DFT results

- NdPd2Au [P4/mmm]: r2SCAN volume per atom 18.9 Å³/atom
- Cs2TeI6 [Fm-3m, No. 225]: r2SCAN volume per atom 46.9 Å³/atom
- CdZnF4 [I41/amd]: HSE06 calculated E_g^dir 5.37 eV
- CdGa2SiN4 [I-4, No. 82]: HSEsol net magnetization 0.00 μB per atom
- MoGa4 [Im-3m, No. 229]: r2SCAN net magnetization 0.00 μB per atom
- ZnMnS2 [I-42d, No. 122]: r2SCAN net magnetization 0.00 μB per atom
- Mg4Mn2HfO8 [I4/mmm, No. 139]: r2SCAN+U volume per atom 11.0 Å³/atom
- Li5Cu3S4 [P-42m, No. 111]: r2SCANh calculated band gap 2.86 eV
- Ti2WN3 [P-62m, No. 189]: r2SCAN enthalpy of formation -1.31 eV atom⁻¹
- PtTeSe [P21]: r2SCAN+D3 net magnetization 0.00 μB per atom
- U2TiO6 [P2/c]: r2SCAN density 9.07 g/cm³, decomposition energy ΔE_d (compound minus competing phases) 19 meV/atom
- LiCaBO3 [P-1, No. 2]: diffusion Monte Carlo on cohesion (with LDA's fixed nodes, against r2SCAN) DMC correction to the cohesive energy -0.07 eV atom⁻¹
- Cs3NaW2O8 [P-3m1, No. 164]: HSE06 net magnetization 0.00 μB per atom
- LiAlTiO4 [Pmc21]: r2SCAN+rVV10 calculated E_g^dir 3.03 eV
- BaPb3 [P6_3/mmc, No. 194]: r2SCAN+rVV10 enthalpy of formation -0.50 eV atom⁻¹ [experiment: BaPb3 (R-3m): formation enthalpy = -42 kcal/mol (298 K)]
- Sc2O3 [R-3c, No. 167], without spin polarization: r2SCAN enthalpy of formation -3.82 eV atom⁻¹ [experiment: Sc2O3 (Ia-3): formation enthalpy = -1908.7 kJ/mol (298 K)]
- CdNi(CN)2 [P31m]: r2SCAN+rVV10 calculated band gap 0.17 eV
- TlFeMo2O8 [P-3m1]: r2SCAN+U (remark: the magnetic order is undecided) max. atomic moment 4.05 μ_B, magnetisation μ_0M 0.00 T, energy change from FM to the most stable non-FM ordering 0.0 meV per magnetic atom
- LiGdAu2P2 [P-3m1, No. 164]: r2SCAN (remark: the magnetic order is undecided) net magnetization 1.17 μB per atom
- CsKNiAs2 [Cmcm], temperature: 800: PET-MAD, by classical dynamics at 300 K coefficient of linear thermal expansion (CLTE) at 300 K from MD simulations using a universal machine-learning potential 27.6 ppm/K
- hexagonal Pd2Ge: PBE modulus of rigidity 39 GPa, Young's modulus 107 GPa
- Cl2·H2O [P2_1, No. 4]: r2SCAN+D4 density 1.77 g/cm³, decomposition energy ΔE_d (compound minus competing phases) 32 meV/atom
- LiMnGaF7 [Cc, No. 9], element: Li: r2SCAN+U energy above hull after full Li removal 98 meV/atom
- CaVO3 [P2_1/c, No. 14]: r2SCAN+U calculated band gap 0.20 eV